the reaction C2H4* → 2 CH2* on Al-terminated D023-ZrAl3(110) by rev-vdW-DF2 (remark: this method missed its lab check) => intrinsic activation energy of the surface step, from the adsorbed reactant 1.67 eV, transition-state energy referenced to the vapor-phase reactant 0.64 eV
SiCl3* + SiCl2* formation from SiCl2SiCl3* on the (210) plane of HfSi with a terminating Si layer (unit cell edges b < c < a) by RPBE//rev-vdW-DF2 (remark: the saddle is mainly another motion than the bond's breaking; further bonds break past the saddle) => intrinsic activation energy of the surface step, from the adsorbed reactant 1.02 eV
reaction Ru(Me-amd)2(CO)2* → Ru(Me-amd)(CO)2* + Me-amd* on Ru(0001) precovered with 1.9 Me-amd per nm², 1.59 nm² cell, Me-amd: N,N'-dimethylacetamidinate by rev-vdW-DF2 (remark: this method missed its lab check on clean surfaces' barriers) => intrinsic activation energy of the surface step, from the adsorbed reactant 0.43 eV, transition-state energy referenced to the vapor-phase reactant -3.01 eV
CH2NH2(ads) → CH2NH(ads) + H(ads) on Al-terminated NiAl(100) by rev-vdW-DF2 (remark: this method missed its lab check) => intrinsic activation energy of the surface step, from the adsorbed reactant 0.93 eV
the reaction RhF6* → RhF5* + F* on Rh(111) precovered with 15.9 Zn per nm², 1.01 nm² cell by optB88-vdW//rev-vdW-DF2 (remark: the same calculation in rev-vdW-DF2 missed its lab check on clean surfaces' barriers; it may split as it lands; further bonds break past the saddle) => intrinsic activation energy of the surface step, from the adsorbed reactant 0.23 eV
the reaction Ir(CH2CHCH2)3* → Ir(CH2CHCH2)2(CH2CHCH)* + H* on Ir(211) precovered with 7.7 O per nm², 1.82 nm² cell by optB88-vdW//rev-vdW-DF2 (remark: the same calculation in rev-vdW-DF2 missed its lab check on clean surfaces' barriers) => intrinsic activation energy of the surface step, from the adsorbed reactant 1.08 eV, transition-state energy referenced to the vapor-phase reactant -1.30 eV
reaction Mo(CH2CHCH2)Cp(CO)2* → Mo(CH2CHCH2)Cp(CO)* + CO* on Mo(321) precovered with 10.8 O per nm², periodic surface cell of 1.67 square nanometres by rev-vdW-DF2 (remark: this method missed its lab check on clean surfaces' barriers; an adsorbed state may be short-lived; it may split as it lands; the barrier may be far too high, as the path may not begin at the reactant's lowest pose; the saddle has no imaginary mode on a rigid slab) => intrinsic activation energy of the surface step, from the adsorbed reactant 1.35 eV
the reaction SiCl4* → SiCl3* + Cl* on Si-terminated C54-TiSi2(111) precovered with 3.3 (Cp) per nm², 1.82 nm² cell by r2SCAN+rVV10//rev-vdW-DF2 (remark: the same calculation in rev-vdW-DF2 missed its lab check on clean surfaces' barriers) => intrinsic activation energy of the surface step, from the adsorbed reactant 1.43 eV, transition-state energy referenced to the vapor-phase reactant 1.00 eV
reaction Ni(iPr-amd)2* → Ni(iPr-amd)* + iPr-amd* on Ni/Si-terminated NiSi(111) precovered with 3.9 Cl per nm², 1.54 nm² cell, iPr-amd: N,N'-diisopropylacetamidinate by rev-vdW-DF2 (remark: this method missed its lab check on clean surfaces' barriers; the surface itself rearranges; the layer rearranges into a higher form than its reference, and a lower one may exist; an adsorbed state may be short-lived; the saddle has no imaginary mode on a rigid slab; the search may have missed a lower arrangement of the layer) => intrinsic activation energy of the surface step, from the adsorbed reactant 0.37 eV
the reaction CH3OH* → CH2OH* + H* on Si-terminated ZrSi2(021) (axes c < a < b) by RPBE//rev-vdW-DF2 => intrinsic activation energy of the surface step, from the adsorbed reactant 1.68 eV, transition-state energy referenced to the vapor-phase reactant 1.50 eV
reaction Ti(CH3)2Cp2* → Ti(CH3)2(Cp)* + (Cp)* on Si-terminated TiSi(210) (axes b < c < a) by r2SCAN+rVV10//rev-vdW-DF2 (remark: the same calculation in rev-vdW-DF2 missed its lab check; DFT didn't follow the whole path; the saddle is mainly another motion than the bond's breaking) => intrinsic activation energy of the surface step, from the adsorbed reactant 1.42 eV, transition-state energy referenced to the vapor-phase reactant 0.30 eV
surface reaction AlH(N(CH3)2)(ads) → Al(N(CH3)2)(ads) + H(ads) on RuAl(110) with Al/Ru termination by r2SCAN+rVV10//rev-vdW-DF2 (remark: the same calculation in rev-vdW-DF2 missed its lab check; the slab's lower magnetic state isn't used; the top lies below the separated reactants or products) => intrinsic activation energy of the surface step, from the adsorbed reactant 0.07 eV
the reaction Al(C2H5)3* → Al(C2H5)2* + C2H5* on Al-terminated Al3Ta(110) precovered with 7.2 CH3 per nm², 1.4 nm² cell by RPBE//rev-vdW-DF2 (remark: it may split as it lands; the layer has a lower arrangement that the search missed; only an estimate, as no saddle converged; the reactant is unbound in this method, so this means little) => intrinsic activation energy of the surface step, from the adsorbed reactant 3.01 eV
reaction Si2H6* → 2 SiH3* on Si-terminated MnP-type RhSi(011) (axes b < a < c) precovered with 12.6 Si per nm², periodic surface cell of 1.58 square nanometres by optB88-vdW//rev-vdW-DF2 (remark: the same calculation in rev-vdW-DF2 missed its lab check on clean surfaces' barriers; the search may have missed a lower arrangement of the layer) => intrinsic activation energy of the surface step, from the adsorbed reactant 0.90 eV, activation barrier for the back reaction starting from separately adsorbed products 1.86 eV, transition-state energy referenced to the vapor-phase reactant 0.38 eV
the reaction SiH2Cl2* → SiHCl2* + H* on Si-terminated Mo3Si(110) precovered with 8.9 Si per nm², 1.35 nm² cell by RPBE//rev-vdW-DF2 (remark: the reactant is unbound in this method, so this means little) => intrinsic activation energy of the surface step, from the adsorbed reactant 0.61 eV
reaction AlH3(N(CH3)3)* → AlH3* + N(CH3)3* on Al/Cu-terminated η2-CuAl(001) (axes b < c < a) by r2SCAN+rVV10//rev-vdW-DF2 (remark: the same calculation in rev-vdW-DF2 missed its lab check; the saddle has no imaginary mode on a rigid slab) => intrinsic activation energy of the surface step, from the adsorbed reactant 1.53 eV, transition-state energy referenced to the vapor-phase reactant -0.95 eV